Relaxed structures from a DFT study of Ga on As's site next to N on As's site in GaAs (F-43m)

They can include metastable forms and reference structures, such as a clean host or a free molecule. Learned potentials proposed many of the starting structures, and made any amorphous part.

A periodic cell (As126Ga129N), relaxed in r2SCAN:
256
Lattice="-11.3358 11.3358 11.3358 11.3358 -11.3358 11.3358 11.3358 11.3358 -11.3358" pbc="T T T"
Ga 11.334 8.509 -8.502
Ga 8.54 11.337 -8.508
As 7.121 7.117 -7.085
As 12.752 7.09 -7.076
As 10.006 9.991 -7.079
As 7.115 12.754 -7.087
Ga 5.69 5.689 -5.677
Ga 11.338 5.668 -5.665
Ga 8.558 8.552 -5.671
Ga 5.682 11.345 -5.678
As 7.099 9.927 -4.26
As 4.259 12.759 -4.258
As 7.076 4.254 -4.247
As 12.753 4.251 -4.242
As 9.919 7.089 -4.25
Ga 11.336 8.536 -2.868
Ga 8.558 11.338 -2.884
Ga 5.646 2.833 -2.831
Ga 11.329 2.838 -2.826
Ga 17.037 2.835 -2.807
Ga 2.849 5.668 -2.85
Ga 8.489 5.674 -2.83
Ga 14.175 5.665 -2.826
Ga 5.675 8.508 -2.841
Ga 5.679 14.172 -2.839
Ga 2.837 17.02 -2.822
As 7.035 1.416 -1.383
As 12.75 1.43 -1.402
As 18.476 1.428 -1.379
As 4.206 4.227 -1.404
As 9.906 4.254 -1.414
As 15.601 4.251 -1.408
As 7.057 7.076 -1.408
As 12.751 7.105 -1.437
As 4.261 9.932 -1.426
As 9.919 9.917 -1.421
As 7.121 12.753 -1.45
As 4.255 15.59 -1.418
As 1.421 18.447 -1.39
Ga 2.695 2.774 -0.073
Ga 11.33 0.004 0.006
Ga 17.025 0.005 0.005
Ga 22.649 -0.018 0.019
Ga 8.481 2.837 0.003
Ga 14.176 2.84 0.008
Ga 0.143 5.667 0.003
Ga 5.62 5.656 0.011
Ga 11.33 5.681 -0.014
Ga 2.849 8.518 -0.001
Ga 8.489 8.497 -0.007
Ga 14.175 8.493 0.002
Ga 0.004 11.342 0
Ga 5.69 11.344 -0.021
Ga 2.836 14.172 -0.003
Ga 5.589 0.014 0.056
As 7.059 -1.403 1.426
As 18.438 -1.414 1.42
As 9.906 1.422 1.418
As 15.598 1.42 1.418
As 7.058 4.25 1.417
As 12.75 4.261 1.407
As -1.357 7.055 1.417
As 4.206 7.073 1.44
As 9.906 7.082 1.413
As 1.418 9.925 1.419
As 7.076 9.915 1.413
As 12.753 9.91 1.417
As 9.916 12.748 1.416
As 4.26 12.754 1.405
As 1.417 15.587 1.418
As -1.414 18.42 1.418
As 4.238 18.428 1.429
As 1.413 -1.344 1.501
As -1.296 1.435 1.518
As 4.116 1.437 1.479
Ga 1.442 4.128 1.538
Ga 5.616 -2.79 2.84
Ga 11.331 -2.827 2.83
Ga 17.014 -2.829 2.831
Ga 8.479 0.015 2.838
Ga 14.174 0.001 2.825
Ga 11.33 2.843 2.825
Ga 17.024 2.828 2.84
Ga 5.604 2.853 2.815
Ga -2.742 5.602 2.835
Ga 8.481 5.665 2.831
Ga 14.176 5.66 2.827
Ga 5.647 8.499 2.835
Ga 11.329 8.493 2.829
Ga -2.834 11.342 2.835
Ga 2.836 11.343 2.833
Ga 8.496 11.33 2.832
Ga -0.005 14.171 2.834
Ga 5.666 14.171 2.832
Ga -2.831 17.006 2.832
Ga 2.828 17.005 2.847
Ga 2.696 5.74 2.89
Ga -0.002 8.517 2.85
Ga 2.627 0.193 3.077
Ga 0.389 2.558 3.109
As 7.057 -4.224 4.248
As 12.752 -4.245 4.245
As 9.91 -1.408 4.246
As 15.594 -1.411 4.245
As 7.042 1.427 4.24
As 12.755 1.427 4.24
As -1.296 4.15 4.231
As 4.116 4.188 4.23
As 9.907 4.25 4.246
As 15.598 4.25 4.247
As -4.196 7.046 4.239
As 12.75 7.069 4.237
As 9.901 9.899 4.247
As 7.082 12.753 4.247
As 4.182 -1.359 4.265
N 1.45 1.334 4.334
As 7.036 7.051 4.252
As 1.386 7.154 4.34
As -1.424 9.933 4.26
As 4.247 9.928 4.259
As 1.418 12.758 4.258
As -1.42 15.587 4.255
As 4.255 15.586 4.258
Ga 0.235 0.178 5.49
Ga 2.627 2.59 5.475
Ga 14.175 8.477 5.646
Ga 5.677 -5.667 5.677
Ga 2.842 -2.835 5.684
Ga 8.499 -2.832 5.664
Ga 14.174 -2.827 5.659
Ga 5.655 -0.009 5.676
Ga 11.333 0.012 5.655
Ga -2.796 2.84 5.666
Ga 8.479 2.829 5.652
Ga 14.174 2.842 5.666
Ga -0.023 5.648 5.685
Ga 5.589 5.612 5.653
Ga -5.647 5.663 5.662
Ga 11.33 5.662 5.663
Ga -2.831 8.497 5.673
Ga 2.832 8.548 5.714
Ga 8.474 8.478 5.665
Ga -0.007 11.347 5.682
Ga 5.67 11.342 5.674
Ga 11.329 11.321 5.657
Ga -2.84 14.171 5.674
Ga 2.841 14.171 5.682
As 1.426 -1.37 7.038
As -1.33 1.411 7.012
As 4.182 1.403 7.026
As 1.413 4.167 7.011
As 7.105 -7.085 7.096
As 4.26 -4.257 7.095
As 9.925 -4.25 7.081
As 15.597 -4.242 7.071
As 7.086 -1.419 7.087
As 12.757 -1.402 7.07
As 9.91 1.422 7.075
As -4.234 4.248 7.081
As 7.059 4.241 7.07
As 12.755 4.261 7.09
As -7.075 7.08 7.08
As -1.422 7.084 7.099
As 4.238 7.078 7.084
As 9.908 7.074 7.08
As -4.256 9.916 7.09
As 7.08 9.914 7.088
As 12.746 9.882 7.051
As 1.411 9.952 7.121
As 9.912 12.743 7.07
As -1.435 12.757 7.104
As 4.268 12.761 7.106
Ga 8.536 -5.674 8.519
Ga 5.681 -2.842 8.51
Ga 11.335 -2.814 8.482
Ga 2.842 -0.017 8.503
Ga 8.498 0.004 8.499
Ga 14.174 0.009 8.495
Ga -0.002 2.834 8.494
Ga 5.616 2.828 8.457
Ga 11.331 2.838 8.494
Ga 2.824 5.613 8.451
Ga -2.837 5.67 8.512
Ga 8.485 5.66 8.491
Ga -5.673 8.5 8.51
Ga -0.005 8.504 8.512
Ga 5.663 8.493 8.503
Ga 11.331 8.492 8.5
Ga -2.863 11.339 8.525
Ga 8.505 11.331 8.506
Ga 2.839 11.357 8.526
As 7.109 -4.26 9.928
As 12.781 -4.218 9.886
As 4.26 -1.427 9.925
As 9.924 -1.413 9.918
As 1.416 1.408 9.913
As 7.057 1.419 9.892
As 12.752 1.422 9.913
As -1.414 4.25 9.919
As 4.237 4.239 9.911
As 9.912 4.252 9.912
As -4.257 7.086 9.927
As 1.421 7.057 9.892
As 7.078 7.076 9.917
As -7.098 9.919 9.926
As -1.428 9.923 9.929
As 4.261 9.924 9.923
As 9.914 9.903 9.919
As 9.981 -7.086 9.95
Ga 5.693 -5.678 11.346
Ga 8.535 -2.85 11.342
Ga 0.002 -0.004 11.335
Ga 5.677 -0.009 11.335
Ga -2.831 2.836 11.333
Ga 2.828 2.821 11.334
Ga 8.485 2.835 11.319
Ga -5.676 5.675 11.344
Ga -0.001 5.669 11.333
Ga 5.66 5.66 11.328
Ga 11.335 5.67 11.334
Ga -2.851 8.512 11.343
Ga 2.837 8.489 11.319
Ga 8.498 8.491 11.334
Ga 8.594 -8.504 11.402
Ga -8.512 8.552 11.39
As 9.911 1.422 12.743
As 7.081 4.252 12.75
As 4.255 7.085 12.749
As 1.419 9.913 12.742
As 7.117 -7.096 12.764
As 4.265 -4.261 12.752
As 7.105 -1.428 12.752
As 4.255 1.409 12.753
As 1.417 4.249 12.752
As -4.254 4.254 12.752
As -1.423 7.091 12.751
Ga 5.701 -2.861 14.168
Ga 2.841 -0.014 14.168
Ga -0.005 2.834 14.169
Ga 5.666 2.836 14.168
Ga -2.851 5.684 14.169
Ga 2.835 5.67 14.167
As 4.268 -1.438 15.578
As 1.418 1.409 15.581
As 7.082 1.42 15.586
As -1.425 4.26 15.581
As 4.26 4.262 15.586
Ga 5.669 -0.007 16.998
Ga -2.834 2.833 16.997
Ga 2.836 2.834 16.996
Ga 0.004 5.667 16.998
As 4.247 1.408 18.411
As 1.418 4.248 18.414
Ga 2.832 -0.048 19.791
Ga -0.002 2.817 19.822
As 1.385 1.325 21.184

A periodic cell (As126Ga129N), relaxed in HSE06:
256
Lattice="-11.367 11.367 11.367 11.367 -11.367 11.367 11.367 11.367 -11.367" pbc="T T T"
Ga 11.341 11.346 -11.34
Ga 11.364 8.533 -8.523
Ga 8.556 11.361 -8.528
As 7.142 7.137 -7.105
As 12.787 7.11 -7.093
As 10.032 10.016 -7.094
As 7.132 12.786 -7.101
Ga 5.708 5.704 -5.695
Ga 11.37 5.684 -5.678
Ga 8.581 8.574 -5.684
Ga 5.695 11.375 -5.691
As 7.099 4.266 -4.261
As 12.788 4.262 -4.252
As 9.947 7.108 -4.259
As 7.118 9.955 -4.27
As 4.269 12.795 -4.268
Ga 11.367 8.557 -2.872
Ga 8.581 11.369 -2.89
Ga 11.36 2.846 -2.831
Ga 17.086 2.843 -2.811
Ga 8.513 5.69 -2.836
Ga 14.215 5.681 -2.831
Ga 5.693 8.533 -2.848
Ga 5.692 14.212 -2.843
Ga 2.844 17.067 -2.828
As 1.474 7.149 -1.464
As 7.142 12.79 -1.452
As 7.054 1.419 -1.386
As 12.784 1.435 -1.403
As 18.53 1.433 -1.379
As 4.227 4.242 -1.42
As 9.932 4.266 -1.416
As 15.644 4.263 -1.409
As 7.078 7.096 -1.411
As 12.786 7.123 -1.438
As 9.947 9.944 -1.423
As 4.277 9.966 -1.432
As 4.265 15.633 -1.418
As 1.425 18.498 -1.392
Ga 2.698 2.792 -0.11
Ga 11.359 0.005 0.008
Ga 17.072 0.005 0.007
Ga 8.502 2.844 0.004
Ga 14.215 2.848 0.01
Ga 0.147 5.713 -0.027
Ga 5.637 5.673 0.011
Ga 11.361 5.696 -0.011
Ga 8.513 8.521 -0.005
Ga 14.215 8.516 0.004
Ga 2.866 8.555 0.003
Ga 0.004 11.375 0.002
Ga 5.708 11.379 -0.019
Ga 2.842 14.212 -0.001
Ga 5.595 0.022 0.059
As 7.072 -1.402 1.431
As 18.485 -1.422 1.425
As 9.932 1.426 1.424
As 15.641 1.424 1.423
As 7.075 4.262 1.423
As 12.784 4.272 1.413
As -1.347 7.064 1.432
As 4.227 7.105 1.443
As 9.932 7.101 1.419
As 7.099 9.946 1.419
As 12.788 9.936 1.422
As 1.423 9.956 1.425
As 4.271 12.79 1.411
As 9.945 12.784 1.422
As 1.42 15.631 1.424
As -1.418 18.47 1.423
As 4.248 18.479 1.435
As 1.417 -1.347 1.51
As -1.304 1.428 1.534
As 4.108 1.454 1.482
Ga 1.469 4.1 1.585
Ga 5.63 -2.795 2.849
Ga 11.36 -2.833 2.838
Ga 17.058 -2.84 2.84
Ga 8.498 0.017 2.848
Ga 14.212 0.001 2.834
Ga 11.36 2.85 2.835
Ga 5.611 2.863 2.821
Ga 8.502 5.68 2.84
Ga 14.215 5.675 2.837
Ga 5.669 8.528 2.845
Ga 11.36 8.516 2.838
Ga -2.843 11.375 2.844
Ga 2.845 11.377 2.845
Ga 8.522 11.363 2.841
Ga -0.004 14.21 2.843
Ga 5.681 14.211 2.842
Ga -2.839 17.052 2.84
Ga 17.07 2.833 2.852
Ga -2.748 5.606 2.851
Ga 2.697 5.796 2.892
Ga 0.001 8.547 2.864
Ga 2.836 17.052 2.858
Ga 2.625 0.197 3.094
Ga 0.377 2.543 3.142
As 4.107 4.202 4.23
As 12.784 7.088 4.25
As 12.786 -4.256 4.257
As 7.075 -4.235 4.262
As 4.191 -1.359 4.277
As 9.934 -1.411 4.259
As 15.636 -1.415 4.256
As 7.054 1.434 4.251
As 12.789 1.431 4.254
As -1.305 4.151 4.256
As 9.932 4.261 4.259
As 15.641 4.262 4.261
As -4.204 7.063 4.252
As 7.054 7.07 4.265
As 9.927 9.926 4.26
As -1.43 9.963 4.274
As 4.259 9.957 4.273
As 1.422 12.795 4.273
As 7.101 12.789 4.261
As -1.422 15.63 4.267
As 4.268 15.63 4.274
N 1.449 1.325 4.359
As 1.381 7.183 4.365
Ga 0.235 0.172 5.512
Ga 2.625 2.591 5.487
Ga 5.695 -5.682 5.697
Ga 2.85 -2.842 5.702
Ga 8.521 -2.84 5.682
Ga 14.212 -2.834 5.673
Ga 5.669 -0.008 5.693
Ga 11.362 0.013 5.672
Ga -2.811 2.846 5.691
Ga 8.498 2.837 5.668
Ga 14.212 2.851 5.683
Ga 5.594 5.626 5.662
Ga -5.662 5.678 5.68
Ga -0.026 5.658 5.706
Ga 11.359 5.677 5.68
Ga -2.838 8.52 5.691
Ga 8.496 8.501 5.682
Ga 14.214 8.499 5.662
Ga 2.841 8.575 5.735
Ga -0.007 11.379 5.7
Ga 5.685 11.373 5.692
Ga 11.36 11.351 5.673
Ga -2.845 14.21 5.689
Ga 2.85 14.211 5.7
As -1.335 1.412 7.035
As 4.191 1.407 7.043
As 1.417 4.174 7.032
As 7.13 -7.104 7.122
As 4.272 -4.268 7.117
As 9.954 -4.263 7.103
As 15.644 -4.25 7.086
As 1.43 -1.377 7.062
As 7.105 -1.423 7.108
As 12.792 -1.404 7.089
As 9.934 1.426 7.095
As -4.249 4.259 7.107
As 7.071 4.254 7.086
As 12.789 4.273 7.11
As -7.095 7.1 7.1
As -1.426 7.103 7.121
As 4.248 7.096 7.105
As 9.934 7.094 7.101
As -4.268 9.942 7.11
As 7.099 9.941 7.109
As 12.781 9.907 7.071
As 1.414 9.981 7.145
As -1.44 12.792 7.125
As 4.281 12.797 7.129
As 9.937 12.777 7.089
Ga 8.566 -5.691 8.55
Ga 14.233 -5.685 8.498
Ga 5.699 -2.851 8.535
Ga 11.366 -2.82 8.504
Ga 2.85 -0.017 8.527
Ga 8.521 0.002 8.525
Ga 14.212 0.012 8.519
Ga -0.003 2.84 8.519
Ga 5.629 2.835 8.48
Ga 11.36 2.846 8.518
Ga 2.83 5.628 8.476
Ga -2.846 5.686 8.538
Ga 8.504 5.675 8.513
Ga -5.689 8.524 8.536
Ga -0.005 8.527 8.538
Ga 5.678 8.516 8.527
Ga 11.362 8.514 8.525
Ga 8.529 11.361 8.532
Ga -5.698 14.207 8.524
Ga -2.871 11.37 8.55
Ga 2.847 11.389 8.552
As 9.954 -1.418 9.948
As 1.42 1.411 9.942
As 7.075 1.423 9.919
As 12.786 1.428 9.941
As 4.248 4.25 9.939
As -1.418 4.262 9.948
As 9.937 4.265 9.938
As 1.425 7.077 9.92
As 7.097 7.095 9.945
As 9.941 9.93 9.949
As 10.02 -7.114 9.989
As 7.132 -4.274 9.959
As 4.272 -1.432 9.953
As -4.27 7.106 9.957
As -7.119 9.947 9.955
As -1.433 9.951 9.958
As 4.272 9.951 9.952
Ga 8.619 -8.534 11.446
Ga 5.71 -5.695 11.38
Ga 8.566 -2.865 11.376
Ga 0.003 -0.004 11.368
Ga 5.695 -0.012 11.367
Ga -2.839 2.845 11.366
Ga 2.835 2.827 11.367
Ga 8.508 2.843 11.35
Ga -5.693 5.692 11.377
Ga -0.002 5.686 11.366
Ga 5.674 5.675 11.36
Ga 11.365 5.686 11.366
Ga -2.862 8.539 11.377
Ga 2.844 8.513 11.351
Ga 8.52 8.513 11.366
Ga -8.537 8.575 11.424
As 7.137 -7.118 12.803
As 4.278 -4.273 12.789
As 7.129 -1.437 12.789
As 4.268 1.411 12.789
As 9.937 1.427 12.78
As -4.266 4.266 12.788
As 1.42 4.261 12.788
As 7.1 4.263 12.785
As -1.43 7.113 12.787
As 4.265 7.103 12.785
As 1.422 9.941 12.778
Ga 5.719 -2.871 14.209
Ga 2.85 -0.015 14.208
Ga -0.004 2.842 14.208
Ga 5.681 2.843 14.207
Ga -2.859 5.701 14.209
Ga 2.842 5.685 14.206
As 4.281 -1.444 15.621
As 1.422 1.412 15.624
As 7.101 1.424 15.63
As -1.429 4.272 15.625
As 4.271 4.274 15.629
Ga 5.685 -0.008 17.045
Ga -2.842 2.841 17.044
Ga 2.845 2.84 17.042
Ga 0.004 5.683 17.044
As 4.259 1.411 18.462
As 1.423 4.259 18.463
Ga 2.841 -0.051 19.844
Ga 0.001 2.82 19.872
As 1.381 1.32 21.236

A periodic cell (As126Ga129N, net moment 2 μB), relaxed in HSE06:
256
Lattice="-11.367 11.367 11.367 11.367 -11.367 11.367 11.367 11.367 -11.367" pbc="T T T"
Ga 11.342 11.368 -11.328
Ga 11.359 8.537 -8.523
Ga 8.54 11.363 -8.531
As 7.137 7.136 -7.102
As 12.786 7.113 -7.101
As 10.024 10.022 -7.1
As 7.118 12.785 -7.102
Ga 5.703 5.704 -5.688
Ga 11.373 5.684 -5.686
Ga 8.579 8.577 -5.687
As 7.111 4.269 -4.267
As 12.788 4.261 -4.259
As 4.269 7.111 -4.268
As 9.955 7.112 -4.269
As 7.116 9.955 -4.272
As 4.264 12.791 -4.263
Ga 11.371 8.564 -2.88
Ga 8.579 11.37 -2.893
Ga 11.365 2.841 -2.839
Ga 17.075 2.839 -2.819
Ga 8.53 5.691 -2.845
Ga 14.211 5.682 -2.837
Ga 5.692 8.532 -2.849
Ga 5.686 14.211 -2.841
Ga 2.841 17.07 -2.822
As 7.137 12.786 -1.452
As 7.068 1.418 -1.387
As 12.787 1.421 -1.418
As 18.513 1.429 -1.383
As 4.268 4.273 -1.433
As 9.943 4.265 -1.421
As 15.637 4.262 -1.414
As 7.106 7.108 -1.424
As 12.787 7.127 -1.443
As 4.269 9.952 -1.427
As 9.955 9.953 -1.428
As 1.42 12.789 -1.421
As 4.263 15.633 -1.416
As 1.424 18.504 -1.387
Ga 11.366 -0.003 0.001
Ga 17.061 0.001 0.002
Ga 2.887 2.8 -0.047
Ga 8.52 2.841 0.002
Ga 14.212 2.842 0.003
Ga 0.07 5.649 0.034
Ga 5.688 5.684 0
Ga 11.367 5.697 -0.014
Ga 2.837 8.532 -0.013
Ga 8.53 8.529 -0.008
Ga 5.703 11.372 -0.02
Ga 2.841 14.209 0.001
Ga -0.002 17.055 0.002
Ga 5.629 0.002 0.055
As 7.092 -1.414 1.434
As 18.474 -1.424 1.423
As 9.944 1.421 1.422
As 15.634 1.42 1.421
As 7.098 4.26 1.424
As 12.787 4.272 1.412
As -1.406 7.091 1.412
As 4.268 7.117 1.411
As 9.943 7.105 1.419
As 1.42 9.947 1.42
As 12.788 9.943 1.423
As 7.111 9.95 1.415
As 4.272 12.786 1.411
As 1.419 15.629 1.421
As -1.421 18.474 1.422
As 4.25 18.481 1.432
As 1.415 -1.341 1.511
As -1.332 1.433 1.531
As 4.17 1.414 1.521
Ga 1.364 4.147 1.537
Ga 5.631 -2.796 2.848
Ga 11.366 -2.841 2.84
Ga 8.52 0.007 2.849
Ga 14.21 -0.003 2.835
Ga 5.667 2.845 2.839
Ga 11.367 2.848 2.836
Ga 17.061 2.835 2.849
Ga -2.768 5.622 2.844
Ga 8.52 5.682 2.842
Ga 14.212 5.681 2.842
Ga -0.007 8.522 2.836
Ga 5.691 8.534 2.844
Ga 11.365 8.523 2.843
Ga -2.843 11.366 2.842
Ga 2.843 11.369 2.836
Ga 8.527 11.368 2.843
Ga -0.005 14.207 2.838
Ga 5.682 14.209 2.841
Ga -2.841 17.054 2.841
Ga 2.886 5.731 2.884
Ga 2.832 17.053 2.85
Ga 2.615 0.195 3.101
Ga 0.345 2.567 3.117
As 12.787 -4.262 4.262
As 7.073 -4.234 4.26
As 4.191 -1.356 4.277
As 9.944 -1.419 4.262
As 15.631 -1.42 4.26
N 1.44 1.342 4.342
As 7.089 1.419 4.265
As 12.79 1.426 4.257
As -1.332 4.153 4.251
As 4.17 4.163 4.27
As 9.944 4.262 4.263
As 15.634 4.262 4.264
As -4.221 7.067 4.255
As 1.397 7.1 4.275
As 7.068 7.07 4.266
As 12.787 7.102 4.263
As -1.423 9.946 4.265
As 4.259 9.946 4.263
As 9.933 9.933 4.265
As -4.265 12.788 4.264
As 1.42 12.788 4.265
As 7.102 12.787 4.263
As -1.42 15.63 4.262
As 4.26 15.628 4.264
Ga 0.227 0.184 5.5
Ga 2.615 2.583 5.489
Ga 5.681 -5.683 5.684
Ga 11.364 -5.682 5.683
Ga 2.846 -2.839 5.698
Ga 8.521 -2.842 5.683
Ga 14.209 -2.838 5.68
Ga 5.673 -0.01 5.694
Ga 11.367 0.005 5.679
Ga 17.055 0.007 5.677
Ga -2.827 2.847 5.688
Ga 8.52 2.834 5.677
Ga 14.21 2.849 5.687
Ga -0.025 5.645 5.683
Ga 5.629 5.628 5.682
Ga -5.673 5.682 5.683
Ga 11.366 5.682 5.686
Ga -2.841 8.517 5.684
Ga 2.835 8.528 5.686
Ga 8.504 8.505 5.685
Ga -5.684 11.363 5.684
Ga -0.007 11.368 5.688
Ga 5.683 11.367 5.688
Ga 11.36 11.362 5.683
Ga -2.84 14.207 5.683
Ga 2.846 14.207 5.691
As -1.343 1.417 7.028
As 4.191 1.407 7.04
As 1.415 4.173 7.024
As 7.105 -7.104 7.106
As 12.787 -7.104 7.104
As 4.264 -4.266 7.109
As 9.943 -4.263 7.105
As 1.426 -1.367 7.051
As 7.103 -1.424 7.108
As 12.787 -1.416 7.1
As 9.944 1.422 7.103
As 7.092 4.249 7.098
As -4.26 4.26 7.107
As 12.79 4.274 7.116
As -7.101 7.106 7.108
As -1.42 7.096 7.104
As 4.248 7.089 7.095
As 9.941 7.1 7.107
As -4.267 9.942 7.109
As 1.416 9.949 7.11
As 7.1 9.941 7.108
As 12.783 9.94 7.102
As -1.434 12.785 7.118
As 4.274 12.79 7.119
As 9.944 12.786 7.105
Ga 11.36 -8.519 8.528
Ga 8.53 -5.689 8.532
Ga 14.204 -5.67 8.518
Ga 5.686 -2.847 8.531
Ga 11.365 -2.837 8.52
Ga 2.846 -0.014 8.523
Ga 8.521 0.001 8.525
Ga 14.209 0.003 8.522
Ga -0.008 2.84 8.514
Ga 5.631 2.835 8.479
Ga 11.366 2.844 8.525
Ga 2.832 5.623 8.47
Ga -2.845 5.684 8.528
Ga 8.515 5.678 8.522
Ga -5.69 8.53 8.536
Ga -0.004 8.517 8.525
Ga 5.677 8.515 8.521
Ga 11.363 8.526 8.534
Ga -2.863 11.365 8.545
Ga 2.845 11.368 8.529
Ga 8.526 11.366 8.534
Ga -5.676 14.207 8.517
As 12.783 -4.257 9.941
As 9.943 -1.421 9.947
As 1.419 1.418 9.937
As 7.073 1.423 9.918
As -1.421 4.261 9.944
As 4.25 4.252 9.937
As 9.942 4.263 9.944
As 1.424 7.07 9.914
As 7.099 7.099 9.944
As 4.266 9.943 9.945
As 9.961 -7.095 9.96
As 7.11 -4.267 9.95
As 4.264 -1.426 9.95
As -4.268 7.107 9.951
As -1.426 9.943 9.95
As 9.947 9.947 9.954
As -7.119 9.956 9.961
Ga 2.841 8.505 11.348
Ga 8.599 -8.527 11.429
Ga 5.699 -5.692 11.376
Ga 2.844 -2.846 11.369
Ga 8.53 -2.848 11.373
Ga 0.006 0.003 11.366
Ga 5.681 -0.001 11.367
Ga 11.364 0 11.366
Ga -2.841 2.843 11.364
Ga 2.832 2.833 11.365
Ga 8.506 2.841 11.351
Ga -5.691 5.692 11.374
Ga -0.002 5.682 11.363
Ga 5.676 5.677 11.359
Ga -2.852 8.529 11.373
Ga 8.521 8.523 11.366
Ga -8.535 8.58 11.428
As 7.123 -7.115 12.799
As 4.27 -4.269 12.789
As 7.106 -1.422 12.788
As -1.42 1.422 12.788
As 4.26 1.42 12.789
As 9.935 1.422 12.779
As -4.267 4.265 12.787
As 1.419 4.262 12.788
As 7.1 4.263 12.785
As -1.425 7.107 12.787
As 4.263 7.1 12.784
As 1.423 9.935 12.777
Ga 5.708 -2.865 14.211
Ga 2.846 -0.007 14.211
Ga -0.005 2.846 14.211
Ga 5.682 2.843 14.209
Ga -2.861 5.7 14.21
Ga 2.841 5.683 14.209
Ga 5.686 8.525 14.207
As 4.275 -1.435 15.628
As 1.42 1.419 15.63
As -1.432 4.272 15.628
As 4.272 4.273 15.632
Ga 2.845 -2.846 17.05
Ga 2.843 2.847 17.049
Ga -2.843 2.842 17.052
As 4.259 1.421 18.472
Ga 2.835 -0.002 19.89
As 1.397 1.408 21.317
